Simulation summary

According to DFT (r2SCAN), NaBi3 (Pm-3m) has a lattice parameter a of 4.932 Å, a density of 8.996 g cm⁻³, a ⟨d_NN⟩ of 3.487 Å and a mean bond length at the Bi site for 12-fold coordination of 3.487 Å.

At the DFT (PBEsol) level, D022 NbAl3 (I4/mmm) shows a lattice parameter a of 3.826 Å, a c-axis length of 8.572 Å, a density of 4.602 g cm⁻³, a ⟨d_NN⟩ of 2.705 Å and a shortest interatomic distance of 2.705 Å. Experiment gives it a = 3.845, c = 8.601 Å (D0_22). Experiment gives NbAl3 (DO22, I4/mmm) a density of 4.5 g/cm³ (approximate).

At the DFT (PBE) level, InGa3O6 (Cm) shows a lattice parameter a of 12.55 Å, a cell length b of 3.164 Å and a c-axis length of 6.147 Å.

According to DFT (r2SCAN), arsenic replacing silicon (AsSi) (next to 5 Si, 3 Ta and 2 Ti) in Ta3TiSi8 (C222) (As doping level: 6.25%) has a lattice parameter a of 8.506 Å, a cell length b of 8.605 Å, a c-axis length of 4.776 Å, an average distance from the dopant site to its 10 nearest neighbors of 2.730 Å and an atomic volume change ΔΩ/Ω_0 of 1.341 %.